{"compound": "orthorhombic SnZrS3Se", "space_group": "Pmn21, #31", "system": "gallium atom occupying a tin lattice site (Ga_Sn), substitution level 1/4", "method": "LDA", "calculated gap between filled and empty levels [eV]": 0.000}
{"compound": "rhombohedral Al4Cu3(11-20) surface", "space_group": "R3m, #160", "system": "thickness t = 5.5 Å", "method": "r2SCAN", "remark": "doubtful: the cells may differ in a second way, such as a distortion that only some of them made, so their differences needn't come from the stated change", "work function [eV]": 4.28}